Simulation summary

Sb2SnSe5 (P1, No. 1) was studied in DFT (LDA) (remark: doubtful), where its hole effective mass m_h* harmonically averaged over directions equals 0.953 mₑ.
Al4As3Sb (Amm2, No. 38) was studied in DFT-r2SCAN, where its hole effective mass m_h* harmonically averaged over directions equals 0.252 mₑ.
Within r²SCAN+rVV10, MgGeO2 (P63mc, No. 186) is found to have a hole effective mass m_h* harmonically averaged over directions of 1.099 mₑ.
Li2GaBTe4 (I-4, No. 82) was studied in DFT-PBEsol, where its hole effective mass m_h* harmonically averaged over directions equals 0.327 mₑ, its shear modulus (VRH average) equals 14.94 GPa, its Hill-averaged Young's modulus equals 39.22 GPa, its stiffness matrix element C11 equals 52.81 GPa and its stiffness matrix element C12 equals 20.52 GPa.
Within DFT-PBEsol, NaCdPSe4 (I-4, No. 82) is found to have a hole effective mass m_h* harmonically averaged over directions of 1.255 mₑ.
MgSn2S3 (magnesium tin sulfide) (I4/mmm, No. 139) was studied in LDA (VWN), where its hole effective mass m_h* harmonically averaged over directions equals 0.153 mₑ.
Within WC, CaMgSe2 (P4/mmm) is found to have a hole effective mass m_h* harmonically averaged over directions of 0.315 mₑ.
SrCaOTe (P63mc) was studied in vdW-DF2, where its hole effective mass m_h* harmonically averaged over directions equals 0.818 mₑ, its shear modulus (VRH average) equals 17.40 GPa, its Hill-averaged Young's modulus equals 45.37 GPa, its stiffness matrix element C11 equals 55.31 GPa and its stiffness matrix element C12 equals 27.34 GPa.
Cu3AlGa2O6 (copper aluminum gallium oxide) (C2/m, No. 12) was studied in DFT-PBEsol (remark: doubtful), where its hole effective mass m_h* harmonically averaged over directions equals 1.550 mₑ.
K2WO4 (potassium tungsten oxide) (Fd-3m, No. 227) was studied in LMBJ (remark: doubtful), where its hole effective mass m_h* harmonically averaged over directions equals 4.913 mₑ.
CsH2PO3S (Cm, No. 8) was studied in DFT-r2SCAN (remark: doubtful), where its hole effective mass m_h* harmonically averaged over directions equals 4.832 mₑ.
Li3TlI4 (lithium thallium iodide) (Cmmm, No. 65) was studied in DFT (LDA), where its hole effective mass m_h* harmonically averaged over directions equals 0.624 mₑ and its highest zone-center phonon frequency of the computed cell equals 259.6 cm^-1.
Within rVV10, SnC2N2Te2 (P-1, No. 2) is found to have a hole effective mass m_h* harmonically averaged over directions of 0.707 mₑ, a shear modulus (VRH average) of 6.68 GPa, a Hill-averaged Young's modulus of 17.62 GPa and a ν_VRH of 0.319.
Within DFT-r2SCAN, RbNaNb2O6 (rubidium sodium niobium oxide) (Pm, No. 6) (remark: doubtful: the cell's symmetry or starting geometry may have kept it from a lower structure) is found to have a hole effective mass m_h* harmonically averaged over directions of 1.539 mₑ.
BiAlO2S (P4mm) was studied in DFT-r2SCAN, where its hole effective mass m_h* harmonically averaged over directions equals 0.580 mₑ.
Sc2Bi3Sb3S12 (R3, No. 146) was studied in DFT (LDA), where its hole effective mass m_h* harmonically averaged over directions equals 0.860 mₑ and its energy of mixing ΔE_mix (reference states: ScBi3S6 and ScSb3S6, both in space group R-3) equals 0.075 meV/atom.
Within DFT-PBEsol, RbKAuSb (rubidium potassium gold antimonide) (P21/m, No. 11) (remark: doubtful) is found to have a hole effective mass m_h* harmonically averaged over directions of 1.535 mₑ.
Within DFT (LDA), Mg2CdZnS4 (magnesium cadmium zinc sulfide) (P-42m, No. 111) is found to have a hole effective mass m_h* harmonically averaged over directions of 0.485 mₑ, a shear modulus (VRH average) of 21.75 GPa, a Hill-averaged Young's modulus of 59.00 GPa, a highest zone-center phonon frequency of the computed cell of 358.4 cm^-1, an energy of mixing ΔE_mix (reference states: Mg3ZnS4 and Cd3ZnS4, both in space group P-43m) of -1.161 meV/atom and a ν_VRH of 0.356.
NaLiBe2P2 (sodium lithium beryllium phosphide) (P-3m1, No. 164) was studied in DFT-r2SCAN, where its hole effective mass m_h* harmonically averaged over directions equals 0.441 mₑ, its shear modulus (VRH average) equals 44.41 GPa, its Hill-averaged Young's modulus equals 105.5 GPa, its stiffness matrix element C11 equals 202.9 GPa and its stiffness matrix element C12 equals 44.27 GPa.
Within DFT-PBEsol, Cd2GeO4 (C2/m, No. 12) is found to have a hole effective mass m_h* harmonically averaged over directions of 1.397 mₑ, a shear modulus (VRH average) of 34.66 GPa, a Hill-averaged Young's modulus of 94.16 GPa, a ν_VRH of 0.358 and a longitudinal wave velocity of the polycrystalline aggregate of 4.636 km s⁻¹.
AuVO3 (gold vanadium oxide) (R-3, No. 148) was studied in DFT-PBEsol, where its hole effective mass m_h* harmonically averaged over directions equals 1.588 mₑ and its highest zone-center phonon frequency of the computed cell equals 751.2 cm^-1.
CaCdZn2Te4 (calcium cadmium zinc telluride) (R3m, No. 160) was studied in DFT-PBEsol, where its hole effective mass m_h* harmonically averaged over directions equals 0.372 mₑ.
Within DFT-PBEsol, BeZnGe2P2As2 (P1, No. 1) is found to have a hole effective mass m_h* harmonically averaged over directions of 0.266 mₑ, a shear modulus (VRH average) of 51.64 GPa, a Hill-averaged Young's modulus of 127.1 GPa, a highest zone-center phonon frequency of the computed cell of 568.3 cm^-1, an energy of mixing ΔE_mix (reference states: BeGePAs and ZnGePAs, both in space group Cc) of 8.697 meV/atom and a ν_VRH of 0.231.
CaBiAsO6 (P312, No. 149) was studied in DFT (LDA), where its hole effective mass m_h* harmonically averaged over directions equals 3.448 mₑ, its shear modulus (VRH average) equals 54.30 GPa, its Hill-averaged Young's modulus equals 140.5 GPa, its stiffness matrix element C11 equals 251.8 GPa and its stiffness matrix element C12 equals 127.9 GPa.